Calculated properties

ωB97M-V//ωB97X-D3(BJ) run on gas-phase negative ion formation via e⁻ + GeF(NH2) → Ge(NH2) + F⁻ (remark: not checked against measurements) finished: thermochemical threshold at 0 K = 2.18 eV
harmonic transition-state theory on rev-vdW-DF2 run on the reaction Ru(dmbd)(CO)3* → Ru(CO)3* + dmbd* on Al-terminated RuAl(100), dmbd: 2,3-dimethylbutadiene (remark: this method missed its lab check on barriers; DFT didn't follow the whole path) finished: lg(k_fwd/s⁻¹) at 200 °C = 9.1, lg(k_fwd/s⁻¹) at 300 °C = 9.8, lg(k_fwd/s⁻¹) at 400 °C = 10.3, log10 of the reverse rate coefficient in s⁻¹ per surface site at 300 °C, for unit coverages of the reacting species = -15.8, log10 of the reactive sticking probability at 300 °C = 0.0
optB88-vdW//rev-vdW-DF2 run on Co(CH3)Cl* dissociation into CoCl* and CH3* on Co(0001) (remark: the same calculation in rev-vdW-DF2 missed its lab check) finished: E_TS − E_IS, with the adsorbed reactant as initial state = 0.48 eV
DFT-r2SCAN run on In-Ga-Zn oxide (amorphous, 1:4:1 metal atomic ratio), Zn atom (bonded to 4 O at 1.99 to 2.07 Å), defect-free, melt-quenched sample 1 (remark: such values missed their lab check; a learned potential made the glass) finished: ⁶⁷Zn NMR quadrupolar coupling parameter C_Q = -19.7 MHz, electric field gradient asymmetry parameter = 0.79
scalar-relativistic CCSD(T) run on isolated neutral Se–Hg atom pair, spin-polarized (unrestricted), lowest state found (remark: unlike r2SCAN's) finished: number of spin-up minus spin-down electrons with the atoms 0.6 Å apart = 2, number of spin-up minus spin-down electrons with the atoms 2.4 Å apart = 0.00
DFT-HSE06 run on t-HfO2:Cd (P42/nmc) with 3.12% Cd on the cation sublattice and 1.56% charge-compensating V_O on the O sublattice, fully relaxed, single Hf31CdO63 SQS (remark: not checked against measurements; the tetragonal cell is distorted, and is tetragonal only on average) finished: computed bandgap energy (counting any defect levels) = 5.30 eV
RPBE-D3//r²SCAN+rVV10 run on atomic O adsorbed on amorphous Al2O3 with 7.2 OH per nm², coverage 0.90 per nm², reacted: O2H (with OH from the surface, on Al) (remark: not checked against measurements; one small patch, and a learned potential made the glass; the surface is metastable, as it has a lower form; other products may be lower) finished: reactive adsorption energy relative to the gas-phase molecule (negative = exothermic) = -1.95 eV
scalar-relativistic r²SCAN run on an isolated pair of neutral Ga and Tc atoms, lowest electronic state found, spin-unrestricted finished: spin-squared expectation value ⟨S²⟩ at 0.7 Å = 0.00, spin-squared expectation value ⟨S²⟩ at 0.8 Å = 0.00, spin-squared expectation value ⟨S²⟩ at 0.9 Å = 0.00, spin-squared expectation value ⟨S²⟩ at 1 Å = 0.00, spin-squared expectation value ⟨S²⟩ at 1.1 Å = 0.00, spin-squared expectation value ⟨S²⟩ at 1.2 Å = 0.00
TASK on r²SCAN geometries run on Si (Fd-3m) with Ga on 1.85% of the Si sites (9.2×10²⁰ cm⁻³), periodic array of neutral dopants, at the undoped r2SCAN lattice, no spin-orbit coupling (remark: the same calculation in HSE06 missed its lab check) finished: hole optical mass from rigid-band filling of the pure host to the same carrier concentration = 0.338 m_e, unscreened intraband plasma energy ħω_p of the dopant-free host with the Fermi level rigidly shifted to the same hole density = 1.93 eV
optB88-vdW//PBE0-D3(BJ) run on gas-phase reaction AlH(CH3)I → AlI + CH4 (remark: not checked against measurements) finished: enthalpy of reaction at 298 K = 48.7 kJ mol⁻¹
ωB97M-V//ωB97X-D3(BJ) run on gas-phase dissociation BiPh3⁻ → BiPh2 + Ph⁻ (remark: not checked against measurements; the ion is at best metastable) finished: dissociation energy at 0 K = 1.49 eV
optB88-vdW//rev-vdW-DF2 run on MoO(OH)* → MoO2* + H* on the Si-terminated Mo3Si(110) surface (remark: the same calculation in rev-vdW-DF2 missed its lab check) finished: E_TS − E_IS, with the adsorbed reactant as initial state = 0.97 eV